{"compound": "Sr2ScSbO6", "space_group": "P21/c", "method": "r2SCAN meta-GGA", "wave-like tunneling fraction of the lattice thermal conductivity at 300 K from the Boltzmann transport equation with r2SCAN [%]": 15, "κL anisotropy (max/min) at 300 K from the r²SCAN phonon BTE": 1.20, "smallest eigenvalue of the κL tensor at 300 K (r2SCAN-BTE) [W m⁻¹ K⁻¹]": 3.18, "average relative linewidth ⟨Γ/ω⟩ at 300 K from the r2SCAN phonon Boltzmann equation [%]": 2.5, "phonon thermal conductivity κph in the direction where it is highest, from the Boltzmann equation with r2SCAN at 300 K [W m⁻¹ K⁻¹]": 3.82, "Λ50 at 300 K (phonon BTE, r2SCAN) [nm]": 17.7}
{"compound": "TlPb3", "space_group": "Pm-3m", "method": "r2SCAN meta-GGA", "net magnetic moment μ [μ_B/atom]": 0.0}
{"compound": "KTaN2", "space_group": "No. 122", "system": "temperature: 300, bands: hse06, carriers: holes, doping: 19", "method": "strained cells' stresses (r2SCAN)", "longitudinal (P-wave) modulus fed into AMSET [GPa]": 99}
{"compound": "Li2CdSiTe4", "space_group": "P-42m", "method": "HSE06 hybrid DFT", "calculated Eg (direct) [eV]": 1.50, "mass density [g/cc]": 4.48}
{"compound": "Cd2AuAlTe4", "space_group": "I-42m", "method": "r2SCAN+rVV10", "largest principal effective mass of holes [mₑ]": 0.71, "VB1–VB2 splitting at the VBM [eV]": 0.13, "minimum energy separation to the next conduction band for states near the CBM [eV]": 1.33, "smallest energy separation to the next band among states near the valence band maximum [eV]": 0.06, "magnitude of the exchange splitting of the conduction band edge [eV]": 0.00, "absolute VBM offset between spin channels [eV]": 0.00}
{"compound": "LiCuSn", "space_group": "No. 194", "method": "phonons alone in r2SCAN, at 300 K", "electron MFP at 300 K from r²SCAN [nm]": 9.3}
{"compound": "FeNiP4", "space_group": "No. 10", "method": "r2SCAN+rVV10", "E_form [eV per atom]": -0.4}
{"compound": "TlOH", "space_group": "P213", "method": "r2SCAN+rVV10", "calculated bandgap energy [eV]": 2.7}
{"compound": "Tl2HgHfSe4", "space_group": "No. 15", "method": "r2SCAN meta-GGA", "average volume per atom [Å³/atom]": 28}
{"compound": "InAlSiS4", "space_group": "No. 23", "method": "r2SCAN meta-GGA", "mass density [g/cc]": 2.74, "cohesive energy Ec [eV per atom]": 4.10}
{"compound": "MoSeS", "space_group": "No. 187", "system": "temperature: 300, bands: hse06, carriers: holes, doping: 19", "method": "AMSET (r2SCAN's bands fitted to HSE06's, with spin-orbit coupling)", "polar optical phonon scattering rate of holes in the pure crystal at 300 K [per ps]": 1.5, "thermoelectric power from AMSET for 10¹⁹ holes/cm³ at 300 K [μV K⁻¹]": 293}
{"compound": "LiW2N4H3", "space_group": "No. 160", "method": "HSE06 with spin-orbit coupling", "conduction-band-edge spin splitting calculated with HSE06 [meV]": 43, "HSE06+SOC band gap [eV]": 1.34, "HSE06 spin splitting at the valence band maximum [meV]": 0.000, "αR (VBM, HSE06) [eV Å]": 0.00, "offset of the smallest direct gap above the band gap from the HSE06 hybrid functional with spin-orbit interaction [eV]": 0.26, "valley splitting Δv of the valence band edge at the HSE06 level [meV]": 0.000}
{"compound": "LiCdSb", "space_group": "No. 62", "method": "r2SCAN+rVV10", "E_form [eV per atom]": -0.4}
{"compound": "orthorhombic FeS2", "system": "temperature: 600, doping: 21", "method": "scattering in proportion to the density of states in r2SCAN with spin-orbit coupling", "n-type Seebeck coefficient S (n = 10²¹ cm⁻³, T = 600 K, τ⁻¹ ∝ DOS) [μV K⁻¹]": -178, "thermopower at 600 K for hole doping of 10²¹ cm⁻³ in the DOS scattering model [μV K⁻¹]": 77}
{"compound": "Li2CoGaO4", "space_group": "P63mc", "method": "r2SCAN+U", "net magnetic moment μ [μ_B/atom]": 0.0}
{"compound": "Mn8Be3B6", "space_group": "No. 65", "method": "PBEsol, at 300 K with vibrations", "finite-temperature volume V at 300 K (DFT-PBEsol, vibrations included) [Å³/atom]": 8.51}